Relaxed structures from a DFT study of these cases:
- F on N's site with added H near the interface of SiO2 on the polar faces of GaN
- F on N's site near the interface of SiO2 on the polar faces of GaN

They can include metastable forms and reference structures, such as a clean host or a free molecule. Learned potentials proposed many of the starting structures, and made any amorphous part.

A periodic cell (FGa79H7N74O73Si33, charge +1), relaxed in r2SCAN:
267
Lattice="11.4786 0 0 -0.4415 11.4701 0 0.483 -0.349 25.1699" pbc="T T T"
N 2.311 8.857 0.428
N 8.466 7.212 0.504
N 4.599 11.123 0.594
N 9.391 4.192 0.694
N 6.256 4.892 0.741
N 3.229 5.743 0.708
N 0.132 6.491 0.695
N 5.413 8.021 0.67
N 1.897 0.475 0.838
N 1.023 3.477 0.835
N 10.72 9.58 0.805
N 7.729 10.375 0.832
N 10.326 1.196 0.889
N 7.2 1.935 0.88
N 4.115 2.733 0.959
Ga 8.022 5.442 1.246
Ga 10.272 7.75 1.214
Ga 4.078 9.358 1.203
Ga 3.726 0.892 1.336
Ga 11.139 4.751 1.332
Ga 1.89 7.073 1.251
Ga 7.197 8.57 1.29
Ga 1.04 10.102 1.299
Ga 6.761 0.125 1.37
Ga 8.983 2.431 1.405
Ga 2.771 4.008 1.429
Ga 5.002 6.216 1.353
Ga 0.572 1.715 1.486
Ga 5.884 3.193 1.506
Ga 9.464 10.9 1.475
N 1.908 7.052 3.247
N 10.282 7.794 3.208
N 7.183 8.562 3.246
N 4.098 9.323 3.214
N 6.753 0.134 3.336
N 3.685 0.898 3.325
N 11.169 4.733 3.297
N 8.071 5.508 3.26
N 4.989 6.266 3.303
N 1.036 10.081 3.268
N 0.59 1.689 3.412
N 8.954 2.432 3.365
N 5.871 3.196 3.427
N 2.775 3.987 3.368
N 9.426 10.853 3.404
Ga 8.528 7.316 3.844
Ga 9.408 4.224 3.895
Ga 6.304 4.999 3.937
Ga 3.223 5.778 3.947
Ga 0.13 6.53 3.886
Ga 5.419 8.057 3.907
Ga 2.356 8.823 3.92
Ga 10.759 9.556 3.924
Ga 7.64 10.333 3.949
Ga 4.547 11.085 3.948
Ga 1.919 0.387 3.952
Ga 10.297 1.175 4.009
Ga 7.194 1.908 3.996
Ga 4.086 2.683 3.993
Ga 1.01 3.482 3.991
N 8.538 7.352 5.803
N 1.9 0.389 5.912
N 7.174 1.922 5.941
N 4.082 2.696 5.949
N 1.002 3.469 5.932
N 9.403 4.225 5.864
N 6.324 5.001 5.926
N 3.252 5.76 5.906
N 0.134 6.521 5.877
N 5.438 8.039 5.896
N 2.36 8.826 5.891
N 10.766 9.576 5.884
N 7.642 10.338 5.915
N 4.55 11.085 5.921
N 10.291 1.172 5.964
Ga 8.109 5.554 6.224
Ga 3.656 0.89 6.549
Ga 8.938 2.449 6.522
Ga 11.154 4.733 6.534
Ga 1.92 7.035 6.502
Ga 10.299 7.815 6.511
Ga 7.195 8.562 6.534
Ga 9.425 10.825 6.53
Ga 6.755 0.132 6.559
Ga 0.6 1.675 6.562
Ga 5.856 3.209 6.563
Ga 2.757 3.992 6.561
Ga 5.007 6.265 6.588
Ga 4.122 9.304 6.569
Ga 1.032 10.088 6.565
F 8.564 5.92 8.082
N 1.941 7.027 8.436
N 6.756 0.129 8.522
N 3.632 0.864 8.504
N 0.603 1.664 8.528
N 8.902 2.433 8.458
N 5.775 3.162 8.506
N 2.706 3.998 8.51
N 11.105 4.703 8.494
N 10.334 7.857 8.48
N 7.202 8.556 8.515
N 4.147 9.279 8.55
N 1.045 10.092 8.548
N 9.44 10.804 8.489
N 5.044 6.22 8.571
Ga 10.271 1.156 9.019
Ga 0.167 6.514 9.011
Ga 7.135 1.935 9.147
Ga 4.001 2.674 9.082
Ga 2.348 8.781 9.146
Ga 4.54 11.105 9.129
Ga 1.905 0.388 9.236
Ga 0.971 3.451 9.206
Ga 9.413 4.101 9.227
Ga 3.214 5.756 9.195
Ga 8.617 7.525 9.238
Ga 5.476 7.995 9.231
Ga 10.794 9.583 9.218
Ga 7.67 10.364 9.162
H 7.7 4.682 9.375
Ga 6.1 4.834 9.417
N 10.22 1.173 10.898
N 0.223 6.506 10.874
N 3.974 2.728 10.969
N 7.111 1.945 11.097
N 9.379 4.186 11.141
N 3.22 5.752 11.117
N 8.507 7.236 11.14
N 2.372 8.786 11.096
N 7.738 10.343 11.108
N 4.528 11.132 11.113
N 0.898 3.416 11.234
N 5.483 8.025 11.246
N 1.912 0.389 11.291
N 10.785 9.472 11.259
N 6.142 4.912 11.4
Ga 4.127 9.324 11.498
Ga 6.793 0.137 11.705
Ga 0.421 1.557 11.729
Ga 8.906 2.382 11.703
Ga 11.126 4.841 11.657
Ga 10.359 7.575 11.704
Ga 9.531 10.894 11.695
Ga 3.729 1.015 11.759
Ga 5.691 3.066 11.82
Ga 2.719 3.98 11.814
Ga 7.983 5.413 11.783
Ga 1.893 6.992 11.797
Ga 7.258 8.601 11.898
Ga 1.094 10.019 11.932
Ga 4.876 6.26 12.04
O 10.623 6.085 13.072
O 10.948 0.327 13.193
O 4.861 2.003 13.243
H 2.755 3.945 13.339
H 1.681 6.931 13.306
O 6.208 11.261 13.439
O 8.9 1.958 13.457
O 8.172 5.362 13.569
O 7.44 8.912 13.682
O 1.467 9.77 13.672
O 4.776 6.439 13.844
Si 9.812 0.913 14.278
Si 9.597 5.601 14.263
Si 7.081 10.325 14.415
Si 4.95 2.41 14.848
O 8.501 11.095 14.762
O 6.04 3.635 14.876
O 10.14 4.24 14.92
O 3.093 8.074 14.986
Si 2.367 9.517 14.974
O 3.557 10.636 14.955
Si 3.899 6.689 15.181
O 2.817 5.47 15.348
O 9.63 6.825 15.314
O 3.499 2.891 15.362
O 10.572 1.681 15.475
O 0.971 3.503 15.679
O 6.099 10.208 15.71
O 5.453 1.184 15.757
Si 10.882 3.213 15.929
Si 2.483 4.009 15.958
O 7.359 5.847 16.038
Si 4.743 11.064 15.986
Si 6.758 4.322 16.171
O 1.507 9.66 16.317
Si 8.506 6.948 16.462
O 4.764 6.803 16.583
O 7.887 3.301 16.702
O 8.172 8.526 16.665
O 10.471 9.897 16.859
O 5.6 4.447 17.301
O 10.332 3.378 17.459
O 2.604 4.09 17.542
Si 0.463 9.629 17.522
Si 8.997 9.662 17.499
O 4.23 10.8 17.492
O 8.066 10.972 17.684
Si 5.25 5.931 17.886
O 9.1 6.476 17.889
Si 8.807 3.209 18.046
O 0.514 8.187 18.285
O 0.864 10.819 18.563
O 6.585 6.422 18.709
O 8.576 1.82 18.817
Si 2.718 4.863 18.941
O 4.044 5.802 18.945
Si 4.855 -0.158 19.021
Si 7.984 0.329 18.995
O 9.366 9.214 19.019
O 6.393 0.315 19.149
O 8.34 4.359 19.097
Si 8.12 5.967 19.081
O 1.433 5.814 19.189
O 3.948 1.168 19.267
Si 0.978 7.318 19.577
O 2.858 3.663 19.992
O 4.011 10.067 20.004
Si 1.165 -0.132 20.099
O 2.262 8.054 20.225
O 1.624 1.404 20.33
Si 3.102 2.103 20.3
O 8.119 11.088 20.341
Si 9.405 10.117 20.375
O 8.588 6.616 20.475
O 10.667 11.111 20.531
O 11.221 7.166 20.637
Si 2.861 9.382 20.932
O 1.662 10.459 21.072
Si 9.762 7.376 21.294
O 9.441 8.955 21.485
O 3.971 2.196 21.66
O 5.358 0.04 22.316
O 3.255 8.931 22.453
Si 4.847 1.479 22.791
O 9.68 6.76 22.821
O 5.739 8.958 23.388
O 4.931 4.466 23.502
O 11.077 4.584 23.531
O 2.337 5.034 23.548
O 1.132 7.65 23.494
O 6.065 2.236 23.563
O 9.781 2.225 23.617
O 8.378 4.424 23.632
O 6.981 6.558 23.642
O 1.135 1.192 23.716
O 7.797 -0.245 23.788
O 4.281 6.908 23.786
O 8.319 8.632 23.84
Si 2.302 8.702 23.761
O 9.923 10.649 23.809
Ga 5.61 10.698 23.756
O 3.716 1.036 23.943
Ga 6.617 4.003 23.948
Ga 0.775 5.899 23.898
Si 8.537 7.045 23.929
O 1.655 10.2 23.872
Si 9.804 3.767 24.033
Ga 10.871 0.89 24.077
Si 3.785 5.38 24.076
Si 5.741 7.557 24.065
Si 2.327 0.282 24.244
Si 8.455 10.173 24.227
H 7.646 1.552 25.023
H 1.523 3.071 24.981
H 11.15 9.362 24.958
H 4.671 2.409 25.113

A periodic cell (FGa79H7N74O73Si33, charge +1), relaxed in r2SCAN:
267
Lattice="11.4786 0 0 -0.4415 11.4701 0 0.483 -0.349 25.1699" pbc="T T T"
N 2.28 8.851 0.432
N 8.437 7.2 0.507
N 4.576 11.111 0.592
N 9.358 4.181 0.699
N 6.223 4.881 0.738
N 3.192 5.736 0.698
N 0.092 6.481 0.709
N 5.392 8.017 0.669
N 1.863 0.458 0.842
N 0.983 3.469 0.844
N 10.686 9.56 0.829
N 7.704 10.351 0.842
N 10.295 1.186 0.905
N 7.183 1.917 0.882
N 4.076 2.72 0.947
Ga 7.99 5.43 1.249
Ga 1.854 7.065 1.25
Ga 10.229 7.733 1.246
Ga 4.051 9.348 1.202
Ga 3.695 0.877 1.328
Ga 4.966 6.21 1.337
Ga 7.177 8.547 1.312
Ga 1.006 10.088 1.311
Ga 6.738 0.107 1.372
Ga 8.958 2.428 1.427
Ga 2.737 3.999 1.418
Ga 11.099 4.741 1.352
Ga 0.543 1.702 1.493
Ga 5.853 3.169 1.482
Ga 9.434 10.888 1.492
N 1.867 7.048 3.242
N 10.225 7.773 3.248
N 4.071 9.316 3.213
N 6.735 0.113 3.342
N 3.656 0.88 3.318
N 11.123 4.723 3.321
N 8.031 5.49 3.253
N 4.945 6.268 3.278
N 7.17 8.532 3.277
N 0.999 10.066 3.279
N 0.562 1.675 3.419
N 8.934 2.434 3.389
N 5.84 3.162 3.398
N 2.742 3.976 3.356
N 9.398 10.844 3.422
Ga 9.355 4.235 3.943
Ga 6.253 4.979 3.887
Ga 3.184 5.771 3.925
Ga 0.096 6.523 3.899
Ga 8.482 7.257 3.921
Ga 5.392 8.048 3.904
Ga 2.329 8.814 3.919
Ga 10.723 9.539 3.942
Ga 4.525 11.076 3.946
Ga 1.892 0.372 3.953
Ga 10.271 1.167 4.022
Ga 7.171 1.894 3.992
Ga 4.056 2.668 3.973
Ga 0.979 3.471 3.986
Ga 7.617 10.311 3.966
N 6.199 4.97 5.812
N 1.879 0.375 5.914
N 7.166 1.911 5.942
N 4.048 2.675 5.931
N 0.976 3.459 5.924
N 9.345 4.246 5.927
N 3.192 5.762 5.879
N 0.103 6.52 5.887
N 8.481 7.251 5.922
N 5.418 8.045 5.891
N 2.341 8.825 5.891
N 10.733 9.551 5.903
N 7.627 10.311 5.936
N 4.538 11.084 5.92
N 10.273 1.163 5.981
Ga 7.944 5.466 6.423
Ga 3.637 0.879 6.544
Ga 8.927 2.449 6.535
Ga 5.824 3.195 6.513
Ga 2.737 3.987 6.534
Ga 11.138 4.732 6.53
Ga 4.947 6.268 6.528
Ga 1.885 7.04 6.499
Ga 10.257 7.789 6.543
Ga 9.407 10.815 6.545
Ga 6.746 0.123 6.561
Ga 0.588 1.669 6.562
Ga 7.176 8.537 6.57
Ga 4.105 9.307 6.566
Ga 1.009 10.077 6.567
H 7.298 5.234 7.966
N 1.925 7.054 8.434
N 6.775 0.144 8.529
N 3.652 0.883 8.503
N 0.621 1.664 8.531
N 8.931 2.467 8.479
N 5.823 3.175 8.475
N 2.756 4.003 8.484
N 11.23 4.699 8.48
N 4.954 6.29 8.509
N 10.331 7.869 8.501
N 4.152 9.31 8.549
N 9.443 10.809 8.508
N 7.216 8.548 8.555
N 1.057 10.107 8.552
Ga 10.292 1.151 9.031
Ga 0.169 6.53 9.027
Ga 7.17 1.949 9.148
Ga 4.045 2.692 9.061
F 8.779 5.738 9.088
Ga 2.358 8.797 9.146
Ga 4.556 11.126 9.136
Ga 1.931 0.398 9.24
Ga 1.053 3.441 9.197
Ga 6.102 4.926 9.198
Ga 3.19 5.778 9.171
Ga 5.469 8.021 9.223
Ga 10.814 9.595 9.228
Ga 7.674 10.375 9.19
Ga 9.638 4.037 9.271
Ga 8.653 7.602 9.366
N 10.255 1.186 10.911
N 4.017 2.762 10.945
N 0.242 6.522 10.892
N 7.151 1.959 11.094
N 3.254 5.768 11.091
N 2.397 8.802 11.097
N 7.759 10.373 11.141
N 4.557 11.155 11.123
N 0.941 3.428 11.226
N 9.425 4.165 11.152
N 6.262 4.966 11.181
N 5.51 8.057 11.239
N 1.957 0.415 11.3
N 8.555 7.339 11.269
N 10.826 9.501 11.27
Ga 4.147 9.346 11.503
Ga 6.814 0.165 11.732
Ga 0.459 1.573 11.73
Ga 8.938 2.388 11.733
Ga 5.747 3.119 11.729
Ga 11.171 4.849 11.678
Ga 8.065 5.465 11.735
Ga 9.562 10.91 11.712
Ga 3.775 1.057 11.766
Ga 2.758 4.004 11.804
Ga 1.93 7.005 11.795
Ga 10.413 7.61 11.763
Ga 4.941 6.275 11.949
Ga 1.13 10.045 11.937
Ga 7.271 8.644 11.961
O 10.667 6.057 13.098
O 10.974 0.332 13.209
O 4.9 2.053 13.208
H 2.783 3.966 13.325
H 1.709 6.921 13.3
O 6.671 -0.146 13.473
O 8.924 1.956 13.48
O 8.191 5.336 13.526
O 7.384 8.943 13.744
O 1.479 9.763 13.678
O 4.838 6.339 13.769
Si 9.842 0.916 14.297
Si 9.598 5.586 14.257
Si 7.08 10.374 14.455
Si 4.964 2.442 14.819
O 3.235 8.094 14.848
O 8.526 11.103 14.786
O 6.075 3.643 14.866
O 10.113 4.235 14.951
Si 2.416 9.489 14.95
O 3.552 10.662 14.969
Si 3.971 6.674 15.101
O 3.509 2.937 15.315
O 2.835 5.51 15.309
O 9.631 6.837 15.279
O 10.612 1.685 15.487
O 0.977 3.549 15.658
O 5.424 1.22 15.757
O 6.104 10.272 15.754
Si 10.898 3.223 15.94
Si 2.495 4.05 15.923
O 7.399 5.83 16.022
Si 4.73 11.102 16.004
Si 6.792 4.309 16.168
O 1.57 9.507 16.312
Si 8.53 6.948 16.449
O 4.821 6.793 16.513
O 7.908 3.28 16.709
O 8.198 8.526 16.662
O 10.529 9.852 16.85
O 5.628 4.447 17.292
O 10.356 3.374 17.473
O 2.622 4.125 17.507
Si 0.518 9.567 17.514
Si 9.049 9.647 17.492
O 4.212 10.816 17.504
O 8.152 10.981 17.679
Si 5.284 5.944 17.843
O 9.133 6.47 17.87
Si 8.827 3.204 18.055
O 0.53 8.149 18.314
O 0.938 10.778 18.526
O 6.616 6.438 18.671
O 8.593 1.819 18.834
Si 2.761 4.872 18.916
O 4.068 5.84 18.893
Si 4.894 -0.185 19.038
Si 8.034 0.312 18.992
O 9.396 9.187 19.013
O 6.443 0.255 19.128
O 8.356 4.365 19.092
Si 8.145 5.975 19.063
O 1.471 5.795 19.222
O 4.022 1.156 19.309
Si 0.999 7.292 19.611
O 2.945 3.661 19.947
Si 1.213 -0.135 20.049
O 4.051 10.032 20.013
O 1.647 1.413 20.248
Si 3.132 2.102 20.288
O 2.268 8.052 20.26
O 8.168 11.075 20.34
Si 9.451 10.098 20.362
O 8.602 6.627 20.46
O 10.717 11.093 20.477
O 11.239 7.122 20.663
Si 2.882 9.384 20.947
O 1.712 10.495 21.056
Si 9.777 7.361 21.302
O 9.494 8.949 21.484
O 3.925 2.193 21.692
O 5.354 0.04 22.307
O 3.241 8.948 22.481
Si 4.818 1.464 22.801
O 9.662 6.743 22.825
O 5.731 8.951 23.379
O 4.905 4.467 23.491
O 11.051 4.567 23.54
O 2.307 5.035 23.54
O 1.11 7.635 23.497
O 6.025 2.228 23.581
O 9.752 2.211 23.622
O 8.35 4.409 23.63
O 6.962 6.551 23.643
O 1.107 1.19 23.728
O 7.778 -0.256 23.801
O 4.261 6.906 23.787
O 8.309 8.624 23.828
Si 2.267 8.698 23.771
O 9.904 10.639 23.827
Ga 5.592 10.689 23.753
O 3.693 0.987 23.945
Ga 6.587 3.998 23.947
Ga 0.742 5.888 23.907
Si 8.517 7.038 23.93
O 1.593 10.185 23.874
Si 9.775 3.753 24.039
Ga 10.842 0.883 24.093
Si 3.756 5.378 24.067
Si 5.723 7.553 24.064
Si 2.289 0.263 24.247
Si 8.435 10.159 24.237
H 7.65 1.527 25.025
H 1.471 3.063 24.99
H 11.114 9.335 24.982
H 4.632 2.395 25.101

A periodic cell (FGa79H7N74O73Si33, charge +3), relaxed in r2SCAN:
267
Lattice="11.4786 0 0 -0.4415 11.4701 0 0.483 -0.349 25.1699" pbc="T T T"
N 2.317 8.842 0.425
N 8.471 7.198 0.5
N 4.605 11.108 0.601
N 9.397 4.176 0.686
N 6.263 4.882 0.736
N 3.24 5.729 0.71
N 0.134 6.48 0.689
N 5.42 8.007 0.676
N 1.906 0.455 0.84
N 1.034 3.457 0.827
N 10.723 9.555 0.817
N 7.732 10.352 0.841
N 10.333 1.172 0.884
N 7.199 1.918 0.874
N 4.123 2.714 0.95
Ga 8.032 5.431 1.245
Ga 1.892 7.059 1.245
Ga 10.266 7.728 1.226
Ga 4.083 9.341 1.207
Ga 3.731 0.876 1.342
Ga 11.151 4.735 1.313
Ga 7.209 8.545 1.308
Ga 1.041 10.083 1.304
Ga 6.77 0.106 1.378
Ga 8.986 2.413 1.384
Ga 2.78 3.992 1.424
Ga 5.01 6.206 1.364
Ga 0.578 1.697 1.477
Ga 5.891 3.184 1.505
Ga 9.468 10.878 1.48
N 8.084 5.479 3.247
N 1.918 7.037 3.242
N 10.271 7.764 3.229
N 4.109 9.307 3.219
N 6.765 0.11 3.341
N 3.697 0.884 3.329
N 8.966 2.397 3.342
N 11.194 4.714 3.276
N 5.007 6.247 3.315
N 7.202 8.526 3.273
N 1.038 10.06 3.275
N 0.6 1.665 3.406
N 5.888 3.185 3.427
N 2.796 3.968 3.363
N 9.434 10.825 3.409
Ga 9.428 4.196 3.859
Ga 3.233 5.763 3.941
Ga 0.139 6.512 3.878
Ga 8.527 7.257 3.901
Ga 5.431 8.042 3.923
Ga 2.366 8.807 3.921
Ga 10.761 9.525 3.936
Ga 1.93 0.365 3.953
Ga 10.309 1.147 4.002
Ga 7.207 1.887 3.991
Ga 4.107 2.668 3.998
Ga 1.029 3.459 3.972
Ga 6.334 4.985 3.961
Ga 7.651 10.303 3.963
Ga 4.559 11.068 3.955
N 9.469 4.156 5.785
N 1.917 0.365 5.913
N 7.191 1.908 5.937
N 1.043 3.436 5.913
N 6.352 4.995 5.944
N 3.252 5.751 5.901
N 0.14 6.506 5.867
N 8.524 7.256 5.891
N 5.443 8.032 5.91
N 2.367 8.814 5.892
N 10.763 9.532 5.901
N 7.648 10.305 5.927
N 4.562 11.076 5.925
N 10.314 1.128 5.954
N 4.112 2.684 5.96
Ga 8.166 5.433 6.381
Ga 8.968 2.414 6.496
Ga 11.194 4.706 6.487
Ga 1.916 7.03 6.492
Ga 10.28 7.774 6.53
Ga 9.428 10.796 6.542
Ga 6.768 0.121 6.565
Ga 3.669 0.88 6.552
Ga 0.616 1.653 6.555
Ga 5.886 3.212 6.565
Ga 2.78 3.98 6.553
Ga 5.005 6.261 6.585
Ga 7.2 8.532 6.575
Ga 4.125 9.301 6.576
Ga 1.029 10.069 6.568
H 8.674 5.087 7.919
N 8.932 2.411 8.433
N 11.214 4.696 8.45
N 1.891 7.057 8.434
N 6.756 0.168 8.527
N 3.647 0.887 8.508
N 0.618 1.655 8.517
N 5.854 3.252 8.527
N 2.739 3.998 8.509
N 10.232 7.782 8.503
N 9.437 10.79 8.5
N 4.913 6.283 8.563
N 7.173 8.606 8.55
N 4.129 9.312 8.556
N 1.019 10.086 8.552
Ga 10.289 1.142 9.017
Ga 0.135 6.517 9.007
Ga 4.045 2.689 9.081
Ga 9.495 4.115 9.07
Ga 2.339 8.803 9.145
Ga 4.55 11.126 9.143
Ga 1.913 0.387 9.241
Ga 7.169 1.962 9.157
Ga 1.012 3.428 9.197
Ga 3.137 5.786 9.175
Ga 5.449 8.029 9.242
Ga 10.767 9.551 9.228
Ga 7.658 10.398 9.184
F 7.53 5.928 9.258
Ga 8.537 7.574 9.375
Ga 5.917 4.925 9.45
N 10.226 1.197 10.888
N 0.215 6.535 10.876
N 3.988 2.753 10.967
N 9.33 4.245 10.979
N 7.117 1.972 11.1
N 3.209 5.761 11.128
N 2.374 8.805 11.1
N 7.735 10.379 11.135
N 4.535 11.154 11.123
N 0.889 3.43 11.226
N 1.924 0.414 11.288
N 8.532 7.335 11.284
N 5.481 8.047 11.261
N 10.792 9.498 11.264
N 6.144 4.93 11.376
Ga 4.129 9.351 11.519
Ga 11.089 4.849 11.604
Ga 6.797 0.173 11.729
Ga 0.418 1.565 11.744
Ga 8.916 2.439 11.659
Ga 7.989 5.473 11.749
Ga 9.531 10.925 11.703
Ga 3.739 1.038 11.773
Ga 5.705 3.086 11.837
Ga 2.709 3.984 11.794
Ga 1.883 7.021 11.759
Ga 10.373 7.613 11.768
Ga 1.091 10.055 11.93
Ga 4.886 6.288 12.045
Ga 7.248 8.654 11.966
O 10.646 6.03 13.067
O 10.973 0.366 13.186
O 4.851 2.018 13.237
H 2.759 3.943 13.33
H 1.699 6.945 13.294
O 8.963 2.037 13.419
O 6.63 -0.15 13.463
O 8.202 5.248 13.518
O 7.376 8.956 13.742
O 1.451 9.776 13.665
O 4.793 6.414 13.845
Si 9.827 0.965 14.264
Si 9.591 5.569 14.253
Si 7.064 10.389 14.447
O 8.5 11.151 14.723
Si 4.933 2.425 14.848
O 6.032 3.637 14.868
O 3.081 8.063 14.906
O 3.557 10.624 14.946
O 10.135 4.259 14.985
Si 2.36 9.516 14.961
Si 3.889 6.685 15.161
O 9.579 6.85 15.235
O 3.473 2.915 15.326
O 2.783 5.477 15.287
O 10.572 1.695 15.486
O 0.962 3.506 15.714
O 6.1 10.274 15.749
O 5.4 1.203 15.775
Si 2.469 4.025 15.949
Si 10.875 3.217 15.973
O 7.336 5.862 15.991
Si 4.714 11.08 16.002
Si 6.756 4.332 16.159
O 1.515 9.621 16.312
Si 8.488 6.96 16.421
O 4.721 6.805 16.574
O 7.886 3.319 16.699
O 8.166 8.537 16.651
O 10.479 9.878 16.851
O 5.594 4.466 17.287
O 10.326 3.364 17.498
O 2.645 4.155 17.521
Si 0.466 9.609 17.519
Si 9.003 9.658 17.494
O 4.179 10.791 17.494
O 8.094 10.984 17.676
O 9.095 6.464 17.837
Si 5.251 5.946 17.88
Si 8.788 3.215 18.058
O 0.519 8.171 18.285
O 0.872 10.797 18.559
O 6.592 6.453 18.674
O 8.54 1.829 18.826
Si 2.735 4.887 18.943
Si 4.847 -0.162 19.015
Si 7.981 0.326 18.983
O 4.061 5.826 18.961
O 9.366 9.205 19.015
O 6.387 0.292 19.117
O 8.32 4.375 19.097
Si 8.124 5.984 19.05
O 1.445 5.818 19.211
O 3.951 1.171 19.261
Si 0.979 7.32 19.588
O 2.871 3.663 19.968
O 4.014 10.082 20.028
Si 1.155 -0.134 20.085
O 2.256 8.067 20.243
O 1.601 1.41 20.291
Si 3.079 2.099 20.27
O 8.109 11.085 20.333
O 8.594 6.633 20.445
Si 9.395 10.114 20.367
O 10.661 11.105 20.525
O 11.224 7.173 20.648
Si 2.852 9.397 20.936
O 1.663 10.486 21.081
Si 9.758 7.382 21.282
O 9.432 8.959 21.488
O 3.914 2.166 21.659
O 5.45 0.075 22.305
O 3.258 8.964 22.468
Si 4.815 1.476 22.77
O 9.677 6.756 22.811
O 5.721 8.95 23.397
O 6.016 2.269 23.542
O 4.939 4.453 23.49
O 11.089 4.561 23.524
O 1.151 7.622 23.478
O 9.776 2.203 23.626
O 8.395 4.415 23.614
O 2.34 5.003 23.56
O 6.982 6.533 23.649
O 1.144 1.186 23.725
O 7.794 -0.253 23.805
O 4.295 6.882 23.775
O 8.291 8.618 23.841
Si 2.296 8.694 23.761
O 9.924 10.626 23.822
Ga 5.61 10.685 23.78
O 3.734 0.951 23.921
Ga 6.641 4.056 23.945
Ga 0.776 5.883 23.881
Si 8.541 7.035 23.922
O 1.608 10.172 23.887
Si 9.814 3.75 24.023
Ga 10.876 0.869 24.058
Si 3.783 5.364 24.081
Si 5.748 7.544 24.07
Si 2.318 0.249 24.244
Si 8.452 10.155 24.234
H 7.651 1.528 25.018
H 1.535 3.052 24.972
H 11.152 9.334 24.97
H 4.684 2.391 25.104
